Computed values

formula  space group  system  theory  remark  largest spin moment on one atom [μB]
Cd4MnS5  Cm  -  r2SCAN+rVV10  -  4.410
HfTaTi2O8  Cmm2  -  GGA-PBEsol  -  0.350
MnSe  R-3m, No. 166  -  PBE+U  -  4.473
Mg3FeSi2O8  Pmc21  -  WC  -  3.465
BaSrCr2O6  Fm-3m, No. 225  -  GGA-PBEsol  -  1.580
TiVO4  Pmn21, No. 31  (010) face, slab thickness = 3.7 Å  HSE06+D3(BJ)-ATM  -  0.720
BaCo2As2  I4/mmm, No. 139  (101) face, slab thickness = 3.7 Å  GGA-PBEsol  doubtful  0.792
GdY2N3  P-3m1, No. 164  (11-20) face, slab thickness = 6.9 Å  GGA-PBEsol  -  6.782